With LDA, we obtain for Ni2ZrLaGe2 (#164) (remark: doubtful: it includes the strain energy of another functional's geometry) an energy of formation of -0.81 eV per atom. With rVV10, we obtain for LuHBr (#166) a lowest optical phonon at the zone centre (negative if imaginary) of 54.77 cm⁻¹.